Simulation summary

We ran r2SCAN-D4//PBE0-D3(BJ) on the gas-phase reaction GaEt3(NH2Me) → GaEt3 + MeNH2 (remark: this method missed its lab check) and found that its bond dissociation enthalpy at 298 K is 81.9 kJ/mol.